Crystal  Space group  Case  Method  Mean atomic volume [Å³/atom]
Na₂Li₃F₅  I4/mmm  (001)-plane biaxial strain: -1.5%  PBE  10.4